At the r²SCAN+SOC level, Se incorporated on the P sublattice (Se(P)) (next to 6 Ti) in HfTi3As2P2 (#156) (1 in 8) shows a DOS near E_F (about ±0.4 eV) of 0.379 states/eV per atom.
At the DFT (PBEsol) level, CaRhIrSn2 (#129) shows a DOS near E_F (about ±0.4 eV) of 0.514 states/eV per atom.
At the rMS-RPBEl level, omega-tungsten diboride shows a DOS near E_F (about ±0.4 eV) of 0.265 states/eV per atom.
According to PBEsol+D3(BJ), La2Zn6SiGe (#38) has a DOS near E_F (about ±0.4 eV) of 0.294 states/eV per atom.
At the r²SCAN+SOC level, a neutral H interstitial in Y3Au2Ag3 (P31m) (24-atom cell) shows a DOS near E_F (about ±0.4 eV) of 0.549 states/eV per atom.
According to DFT (PBEsol), a neutral Ge-on-Al antisite in Co2AlGe (Fm-3m) (32-atom cell) has a DOS near E_F (about ±0.4 eV) of 0.498 states/eV per atom, a spin polarisation of the electronic states near the Fermi level of 9.02 %, a total magnetization of the cell of 10.17 Bohr magnetons and a max. atomic spin moment m_s of 0.676 Bohr magnetons.
According to r²SCAN+rVV10, B incorporated on the S sublattice (B(S)) (site 3 of 3) in Sc6GeS5 (#12) (1 in 20) has a DOS near E_F (about ±0.4 eV) of 0.384 states/eV per atom.
According to r2SCAN meta-GGA, neutral N in an interstitial position (N(i)) in CaRu6P4 (#187) (33-atom cell) has a DOS near E_F (about ±0.4 eV) of 0.520 states/eV per atom.
At the r2SCAN meta-GGA level, a neutral Pt-on-Mg antisite in MgSc3Pt2 (Pmc21) (24-atom cell) shows a DOS near E_F (about ±0.4 eV) of 0.744 states/eV per atom.
At the HSE06 hybrid DFT level, MgCu6Al (#187) shows a DOS near E_F (about ±0.4 eV) of 0.231 states/eV per atom.
At the GAM level, B20 nickel monosilicide (#198) shows a DOS near E_F (about ±0.4 eV) of 0.331 states/eV per atom.
According to r2SCAN meta-GGA, La substituting for Sr (20-fold site) in SrCu3 (C2/m) (1 in 9) has a DOS near E_F (about ±0.4 eV) of 0.458 states/eV per atom.
According to DFT (PBEsol), SrCu3Ge2 (#12) has a DOS near E_F (about ±0.4 eV) of 0.402 states/eV per atom.
At the DFT (PBEsol) level, Zn7Al (#187) shows a DOS near E_F (about ±0.4 eV) of 0.242 states/eV per atom.
At the r²SCAN-L level, Ag incorporated on the Au sublattice (Ag(Au)) (next to 8 Au and 4 Nb) in NbAu3 (#123) (1 in 24) shows a DOS near E_F (about ±0.4 eV) of 0.547 states/eV per atom.
At the DFT (PBEsol) level, Hf2PdAl3 (#194) shows a DOS near E_F (about ±0.4 eV) of 0.793 states/eV per atom.
According to r2SCAN meta-GGA, Cd incorporated on the Al sublattice (Cd(Al)) (site 5 of 5) in CoNiCu3Al5 (#99) (1 in 20) has a DOS near E_F (about ±0.4 eV) of 0.219 states/eV per atom, a spin polarisation of the electronic states near the Fermi level of 6.17 %, a total magnetization of the cell of 2.588 Bohr magnetons and a max. atomic spin moment m_s of 0.854 Bohr magnetons.
According to DFT (PBEsol), S substituting for C in Ta2GaC MAX phase (P63/mmc) (1 in 8) has a DOS near E_F (about ±0.4 eV) of 0.402 states/eV per atom.
According to MS0, Pd2B (Pnnm) has a DOS near E_F (about ±0.4 eV) of 0.255 states/eV per atom.
According to r²SCAN+rVV10, Ti3Mo5 (#229) has a DOS near E_F (about ±0.4 eV) of 1.188 states/eV per atom.
At the DFT (PBEsol) level, Ta incorporated on the Ti sublattice (Ta(Ti)) in TiMoCu (#129) (1 in 8) shows a DOS near E_F (about ±0.4 eV) of 0.576 states/eV per atom.
According to DFT (PBEsol), neutral Xe in an interstitial position (Xe(i)) in BaIrP (#198) (48-atom cell) has a DOS near E_F (about ±0.4 eV) of 0.319 states/eV per atom.
At the HSE06 hybrid DFT level, Bi substituting for Ta in Sr3Ta2O7 (I4/mmm) (1 in 4) shows a DOS near E_F (about ±0.4 eV) of 0.236 states/eV per atom.
According to r²SCAN+SOC, BaCaSb (P4/nmm) has a DOS near E_F (about ±0.4 eV) of 1.119 states/eV per atom.
At the DFT (PBEsol) level, a neutral Sc vacancy (V(Sc)) (next to 6 Sc and 6 Y) in Y5Sc3 (#99) (32-atom cell) shows a DOS near E_F (about ±0.4 eV) of 1.691 states/eV per atom.
At the r²SCAN+SOC level, ZrCo3B2 (#191) shows a DOS near E_F (about ±0.4 eV) of 0.487 states/eV per atom.
According to DFT-LDA, HgSnBi2 (#225) has a DOS near E_F (about ±0.4 eV) of 0.621 states/eV per atom.
At the optB86b-vdW level, a neutral Pt vacancy in YScRhPt (P4mm) (32-atom cell) shows a DOS near E_F (about ±0.4 eV) of 0.566 states/eV per atom.
At the r²SCAN+rVV10 level, Ca incorporated on the Nb sublattice (Ca(Nb)) (site 2 of 2) in niobium diselenide (#194) (1 in 12) shows a DOS near E_F (about ±0.4 eV) of 0.543 states/eV per atom.
According to r²SCAN+rVV10, a neutral N vacancy (V(N)) (site 1 of 2) in Sc2N (#166) (24-atom cell) has a DOS near E_F (about ±0.4 eV) of 0.859 states/eV per atom.
At the HSE06 hybrid DFT level, TaAlCo2Cu2 (#44) shows a DOS near E_F (about ±0.4 eV) of 0.272 states/eV per atom.
According to r2SCAN meta-GGA, Mn3P (I-4) has a DOS near E_F (about ±0.4 eV) of 0.581 states/eV per atom, a spin polarisation of the electronic states near the Fermi level of -19.65 % and a max. atomic spin moment m_s of 3.425 Bohr magnetons.